## Cl/Si(001)-(2×1), reaction SiCl2(g) + Cl* → SiCl3* (insertion in a surface bond) at a surface Ge atom next to Si, 2.36 nm² cell
transition-state theory on ωB97M-V//r²SCAN+rVV10 results
remark: not checked against measurements
log₁₀ of the first-order rate constant for reaction from the adsorbed state, in s⁻¹, at 800 °C: 9.9